DFT results

Q: What does r2SCAN+rVV10 give for the Mo/o-Hf₀.₅Zr₀.₅O₂/Mo stack in short circuit ((001)-oriented Pca2_1 film, (110)-oriented metal) (8 cation planes thick, ordered alloy, bcc Mo strained to fit the film, abrupt single-domain model, polarization counted from cubic fluorite, with 1 O removed for each outermost cation at its top interface, polarized away from the top interface) (remark: not checked against measurements; includes any change in the interface's reconstruction)?
A: The energy relative to the stoichiometric interface (O₂ reference at 0 K, uncorrected) is 4.58 eV per O removed.